First-principles data

| formula | symmetry | case | functional | lowest plasmon energy ħω_p (highest-conductivity or averaged polarization) [eV] |
|---|---|---|---|---|
| TaWTe4 | Pm | wavelength: 633, thickness: 10 | r2SCAN, for the best-conducting or the mean polarisation | 19.60 |